DFT results

With PBEsol, we obtain for a neutral barium self-interstitial in Al9BaFe2 (P6/mmm, #191) (vs. pure elements, 24 atoms/cell) (remark: doubtful) a formation energy of 4.57 eV.
With PET-MAD-S 1.6 (machine-learned potential), we obtain for a neutral N vacancy in ScAlN2 (C2/m) (under +1% of biaxial strain in the (11-20) plane ({110} on the underlying cubic axes), 36-atom cell, from the pure elements) a formation energy of 4.46 eV.
Calculations on a neutral fluorine self-interstitial in AlF4K (P4/mbm, #127) (vs. pure elements, 24 atoms/cell) with PBE+D3 (remark: doubtful: it includes the strain energy of another functional's geometry) yield a formation energy of 1.30 eV.
Calculations on a neutral carbon vacancy in CNNb2 (P-3m1, #164) ((0001) biaxial strain ε = +2%, 36-atom cell, relative to the pure elements) with PET-MAD-S 1.6 (machine-learned potential) yield a formation energy of 0.95 eV.
Calculations on a neutral O interstitial in Cu2InGaO4 (P-6m2) (48-atom cell, from the pure elements) with r2SCAN+rVV10 (remark: doubtful: it includes the strain energy of another functional's geometry) yield a formation energy of -0.51 eV.
Calculations on a neutral carbon vacancy in AlCV2 MAX phase (P63/mmc, #194) (vs. pure elements, 32 atoms/cell) with r2SCAN yield a formation energy of 2.62 eV.
Calculations on a neutral Cu-on-Ni antisite in NiCuSb2 (P-3m1) (36-atom cell, from the pure elements) with vdW-DF-cx (remark: doubtful: it includes the strain energy of another functional's geometry) yield a formation energy of 0.69 eV.
With PET-MAD-S 1.6+D3(BJ) (machine-learned potential), we obtain for a neutral selenium vacancy in PtS2Se2Sn (P2/m, #10) (vs. pure elements, 24 atoms/cell) a formation energy of 2.12 eV.
With r2SCAN, we obtain for a neutral Ni vacancy in L12 Pt3Ni (Pm-3m) (32-atom cell, Pt-rich) (remark: doubtful: it includes the strain energy of another functional's geometry) a formation energy of 0.57 eV.
Calculations on a neutral Zn vacancy in spinel Zn2SnO4 (Fd-3m) (28-atom cell, from the pure elements) with MACE-MPA-0 (machine-learned potential) yield a formation energy of 5.02 eV.
With rev-vdW-DF2, we obtain for a neutral Ga vacancy (site 1 of 4) in InGa2As3 (P1) (24-atom cell, from the pure elements) (remark: doubtful: it includes the strain energy of another functional's geometry) a formation energy of 2.65 eV.
Calculations on a neutral chlorine vacancy in beta-Cl4Th (supercell of 30 atoms, under chlorine-rich conditions) with r2SCAN yield a formation energy of 3.94 eV.
Calculations on a neutral ruthenium vacancy in Ga3Ru (P42/mnm, #136) (supercell of 32 atoms, under ruthenium-rich conditions) with AM05 (remark: doubtful: it includes the strain energy of another functional's geometry) yield a formation energy of 2.83 eV.
With MACE-MPA-0 (machine-learned potential), we obtain for a neutral antimony vacancy in Ga2InP2Sb (P3m1, #156) (vs. pure elements, 24 atoms/cell) a formation energy of -0.03 eV.
Calculations on a neutral Bi vacancy in a sheet of BiSbTe3 (20-atom cell, from the pure elements) with LDA (remark: doubtful: it includes the strain energy of another functional's geometry) yield a formation energy of 2.24 eV.
Calculations on a neutral cesium self-interstitial in B2 CsI (supercell of 32 atoms, under cesium-rich conditions) with PBE+D3(BJ) (remark: doubtful: it includes the strain energy of another functional's geometry) yield a formation energy of 2.07 eV.